At the HSE06+D3 level, CaMgP2Se6 [R3] shows a formation energy per atom of -0.9 eV per atom.

According to DD-RSH-CAM with spin-orbit coupling, BiHgO3 [R3] has a computed energy band gap of 1.9 eV.

At the r²SCAN level, NiIn31S32 [Cm] shows a formation energy per atom of -0.7 eV per atom.

According to r²SCAN, HfTiN [P3m1] has a formation energy per atom of -1.3 eV per atom.

At the r²SCAN level, orthorhombic copper barium tin selenide [Ama2, #40] shows an ε$_∞$ (r2SCAN) of 8.67.

According to G0W0 from r2SCAN (with r2SCAN's spin-orbit coupling added), monoclinic Tl$_2$ThTe$_3$ (thallium thorium telluride) [C2/m, #12] has a minimum vertical band gap from one-shot GW with spin-orbit coupling of 2.67 eV and a computed energy difference between the lowest direct and fundamental quasiparticle gaps (G₀W₀ including spin–orbit coupling) of 0.58 eV.

At the r²SCAN level, NdBi2AuO4 [P4/mmm] shows a formation energy per atom of -1.8 eV per atom.

At the r²SCAN level, orthorhombic TiRu$_7$O$_{16}$ (titanium ruthenium oxide) [Immm, #71] shows an elastic shear modulus of 106 GPa and an E of 280 GPa.